DFT results

Crystal & Space group & System & Method & Remark & Result & expt. \\
\hline
tetragonal silver tantalate & - & (101) face, 9.6 Å thick film & PET-OMAD-S (machine-learned potential) & - & E$_{surf}$ 0.81 J/m² & - \\
K2MnH6 & Fm-3m & - & MS0 & - & net magnetic moment μ 0.33 μ_B/atom & - \\
KHClI & Pm & barium atom occupying a potassium lattice site (Ba$_{K}$), sublattice concentration 1/8 & r²SCAN+D3(BJ)-ATM & - & total spin magnetic moment of the cell 1 μ_B; largest local magnetic moment (spin contribution) 0.189 μ_B & - \\
Co2AlSi2 & P-3m1 & Sc substituting for Al, 1 in 9 & HSE12s & - & density of states N(E) averaged over approximately E$_{F}$ ± 0.4 eV 0.242 states/eV per atom & - \\
ilmenite CdSnO3 & R-3 & Bi substituting for Sn, 1 in 8 & WC & doubtful & total spin magnetic moment of the cell 0.481 μ_B; largest local magnetic moment (spin contribution) 0.069 μ_B & - \\
Hf3SnS8 & P2/m & sheet, 1 layer & HLE16 & - & IP 8.24 eV & - \\
ilmenite NiTiO3 & R-3 & Ir substituting for Ti, 1 in 8 & DFT-PBEsol & not the ground state & total spin magnetic moment of the cell 15 μ_B; largest local magnetic moment (spin contribution) 1.503 μ_B & - \\
1T-tin disulfide & - & beryllium atom occupying a tin lattice site (Be$_{Sn}$), sublattice concentration 1/9 & DFT (r2SCAN) & doubtful: the moment doesn't fit the electron count, so bands are partly filled on this k-mesh & calculated largest E$_{g}$ near the Fermi energy 1.218 eV; calculated E$_{LUMO}$ − E$_{HOMO}$ 0.000 eV & undoped SnS2 (P-3m1): band gap 2.28 eV (single crystal, 300 K, indirect, XPS and IPES) \\
Sc$_{3}$PdAl$_{3}$Si$_{2}$ & P$\bar{6}$2m & - & PET-OMAD-S (machine-learned potential) & - & C44 81.26 GPa; polycrystalline Poisson's ratio ν (Hill average) 0.247; longitudinal sound velocity v$_{l}$ (polycrystalline) 6.749 km s⁻¹; transverse sound velocity v$_{t}$ of the polycrystalline aggregate 3.912 km s⁻¹; θ$_{D}$ from the mean sound velocity 504.5 K & - \\
zinc aluminum selenide (ZnAl$_{2}$Se$_{4}$) & I4$_{1}$/amd & gallium atom occupying an aluminum lattice site (Ga$_{Al}$), sublattice concentration 1/8 & MN12-SX & - & calculated largest E$_{g}$ near the Fermi energy 1.953 eV; calculated E$_{LUMO}$ − E$_{HOMO}$ 1.953 eV & undoped ZnAl2Se4 (phase not stated): band gap 3.68 eV (single crystal, 10 K, direct, A exciton series limit, E||c, excitonic reflection spectra) \\
A15 Mo$_{3}$Al & Pm$\bar{3}$n & indium atom occupying an aluminum lattice site (In$_{Al}$), sublattice concentration 1/8 & PET-MAD-S 1.6 (machine-learned potential) & - & substitution energy E$_{sub}$ 1.61 eV & - \\
Hf$_{2}$Pt$_{2}$S$_{3}$Se$_{5}$ & Cm & isolated sheet, 1-layer & HSE06+D3 & - & calculated minimum vertical band gap 1.602 eV & - \\
BiSbSeTe$_{2}$ & - & bromine atom occupying a tellurium lattice site (Br$_{Te}$) (next to 3 Bi) in a sheet, dopant: Br, 25% & DFT (LDA) & doubtful & electron work function 4.38 eV & - \\
Mg$_{2}$Cd$_{4}$HgSe$_{7}$ & R3m & neutral vacancy on the magnesium sublattice (V$_{Mg}$) (site 2 of 2), 42-atom supercell & DFT (r2SCAN) & doubtful: the moment doesn't fit the electron count, so bands are partly filled on this k-mesh & total spin magnetic moment of the cell 1.598 μ_B; largest local magnetic moment (spin contribution) 0.279 μ_B & - \\
BaGdCl$_{5}$ & C2/c & neutral vacancy on the chlorine sublattice (V$_{Cl}$) (site 1 of 3), pure-element reservoirs, 28-atom supercell & DFT (r2SCAN) & - & E$_{form}$ 4.07 eV & - \\
RhPd2In4 & I4/mmm & neutral Rh vacancy, 28-atom cell & DFT (r2SCAN) & - & average displacement of first-nearest-neighbor atoms away from the defect site -0.023 Å; maximum atomic displacement in the host lattice 0.025 Å & - \\